| Compound | Symmetry | System | Functional | Remark | ²⁵Mg A-tensor eigenvalue closest to zero [MHz] | ²⁵Mg principal hyperfine coupling constant of intermediate magnitude [MHz] | Largest-magnitude principal value of the ²⁵Mg hyperfine tensor [MHz] |
|---|---|---|---|---|---|---|---|
| MgO | Fm-3m | N on O's site next to Na on Mg's site, charge 0, spin 1, about C2v symmetry, nucleus: Mg with 5 O at 1.99 to 2.09 Å and 1 N at 2.19 Å, 2.19 Å from the atom with the most spin | HSE06 hybrid DFT | the isotropic part lacks core polarization | -1.27 | 1.58 | 1.59 |